First-principles data

Q: What does dielectric-dependent PBE0 give for a-B₀.₇In₀.₃O₁.₅ on a GaN substrate (remark: a learned potential made the glass)?
A: The calculated gate dielectric bandgap is 6.347 eV.

Q: What does r2SCAN meta-GGA give for largely disordered CuTi/a-HfO₂ (remark: a learned potential made the glass)?
A: The electrode work function (WF) after interface cleavage is 3.545 eV and the unrelaxed W_sep is 4.066 J/m2.

Q: What does r2SCAN with HSE06 band edges give for NbPt2 on AlN(0001) (remark: this method failed its lab check)?
A: The electron barrier height is 2.99 eV and the hole barrier height is 2.62 eV.

Q: What does r2SCAN+rVV10 give for the CuPd(110)–Si-terminated CoSi(111) interface?
A: The interfacial distance is 1.28 angstrom.

Task: estimate the r2SCAN with HSE06 band edges result for the HfNi₂Si₂/Ge(110) contact (remark: this method failed its lab check).
Answer: electron barrier height 0.59 eV and hole barrier height 0.06 eV

Task: estimate the r2SCAN meta-GGA result for MgRh on AlGaN2(000-1).
Answer: areal energy density of the interface 1.90 J/m2

Task: estimate the r2SCAN+rVV10 result for the P6₃/mmc MoS₂(0001)/4H SiC(0001)A interface (remark: this method missed its lab check).
Answer: CBO (MoS₂ relative to SiC) -1.01 eV

Q: What does r2SCAN+rVV10 give for I4₁/amd Mo₂N(001) on top of Pm3̄m TaIr₃(100)?
A: The ideal work of separation (W_sep) is 4.71 J/m2, the d_min (film–substrate) is 2.16 angstrom and the contact potential difference Φ(Mo₂N) − Φ(TaIr₃) is -1.43 eV.

Task: estimate the r2SCAN+rVV10 result for Pnma Nb₂C(100) on top of Pnna BiTaO₄(100) (remark: this method failed a lab check: work of separation).
Answer: ideal work of separation (W_sep) 3.08 J/m2

Task: estimate the dielectric-dependent PBE0 result for a-LuTbO₃ on a GaN substrate (remark: a learned potential made the glass; 4f levels left out).
Answer: calculated gate dielectric bandgap 5.537 eV

Task: estimate the r2SCAN+rVV10 result for the I4̄2d CuAlSe₂(101)/I4̄2d AgAlS₂(101) interface (remark: not checked against measurements).
Answer: VBO (CuAlSe₂ relative to AgAlS₂) 1.18 eV and CBO (CuAlSe₂ relative to AgAlS₂) 0.18 eV

Task: estimate the r2SCAN meta-GGA result for the HfNi₂Si₂/AlGaN₂(0001) contact.
Answer: areal energy density of the interface 0.53 J/m2

Task: estimate the r2SCAN+rVV10 result for P4/nmm LaOBr(001) on top of P6₃/mmc Co(101̄0) (remark: an idealized interface; this method failed its lab check).
Answer: reciprocal of the relaxed-ion interface capacitance per unit area 0.5 m²/F and static EOT adder with relaxed ions 0.2 angstrom

Q: What does r2SCAN with HSE06 band edges give for Pt₃Re/a-ZrO₂ (remark: a learned potential made the glass; doubtful)?
A: The hole barrier height is 3.051 eV.

Q: What does r2SCAN meta-GGA give for chlorine interstitial at the PtSi(110)/Si₀.₅Ge₀.₅(111) interface (impurity sheet density 0.63×10¹⁴ cm⁻²) (remark: the Fermi level reaches a band edge; an idealized interface; this method failed its lab check)?
A: The ΔΦBn (doped − undoped) is 0.00 eV.

Task: estimate the HSE06 hybrid DFT result for interfacial phosphorus impurity on silicon lattice sites, epitaxial NiSi₂(111) on Si(111), type B (impurity sheet density 1.95×10¹⁴ cm⁻²) (remark: a lone dopant may differ; an idealized interface; the same calculation in r2SCAN failed its lab check).
Answer: electron SBH 0.16 eV and valence-band Schottky barrier 0.99 eV

Q: What does HSE06 hybrid DFT give for the F4̄3m ZnTe(110)/I4̄2d CuInSe₂(110) interface (remark: this method missed its lab check)?
A: The CBO (ZnTe relative to CuInSe₂) is 1.38 eV.

Task: estimate the r2SCAN+rVV10 result for Fm3̄m Ag(100) on top of Cmcm DyCl₃(010) (remark: this method failed a lab check: work of separation).
Answer: ideal work of separation (W_sep) 0.32 J/m2

Task: estimate the r2SCAN+rVV10 result for Fm3̄m ScSb(100) on top of P6₃/mmc RhTe(101̄0).
Answer: ideal work of separation (W_sep) 0.47 J/m2, d_min (film–substrate) 2.69 angstrom and contact potential difference Φ(ScSb) − Φ(RhTe) -0.50 eV

Task: estimate the r2SCAN with HSE06 band edges result for the La₂Ni₃/AlGaN₂(101̄0) contact (remark: this method failed its lab check).
Answer: electron barrier height 2.33 eV and hole barrier height 1.86 eV

Q: What does r2SCAN+rVV10 give for Pnma PtSi(101) on top of P4̄m2 AlInAs₂(100) [zincblende (110)] (remark: this method failed a lab check: work of separation)?
A: The ideal work of separation (W_sep) is 1.58 J/m2.

Q: What does r2SCAN+rVV10 with HSE06 band edges give for the Pm3̄m KMgF₃(100)/F4̄3m GaSb(100) interface?
A: The VBO (KMgF₃ relative to GaSb) is -6.01 eV and the CBO (KMgF₃ relative to GaSb) is 3.17 eV.

Task: estimate the HSE06 with r2SCAN's spin-orbit shift result for the 2D heterostructure WSeS/HfSSe.
Answer: calculated bandgap of HfSSe 1.411 eV and calculated bandgap of WSeS 1.904 eV

Q: What does r2SCAN+rVV10 give for Rh(111) on Na2O(111) (antifluorite structure) (remark: this method failed a lab check: a work of adhesion's change between two substrates)?
A: The separation work is 0.73 J/m2, the effective work of adhesion min(W_sep, 2γ_metal) is 0.73 J/m2 and the Young's contact angle is 137 degrees.